Calculated properties

At the SevenNet-l3i5 (machine-learned potential) level, GaScN2 [R3m] (at a pressure of 1.5 GPa) shows an atomic volume of 13.2 Å³/atom.